Calculated properties

Sr4LaO(BO3)3 [No. 8] by DFT (r2SCAN) (remark: signs depend on the cell's orientation) → piezoelectric charge coefficient d31 1.6 pC/N, piezoelectric charge coefficient d32 3.7 pC/N, piezoelectric charge coefficient d33 -3.4 pC/N, piezoelectric charge coefficient d35 -3.5 pC/N
CuAuGa2O4 [P-6m2] by DFT (r2SCAN) (remark: signs depend on the cell's orientation) → piezoelectric charge coefficient d22 -0.3 pC/N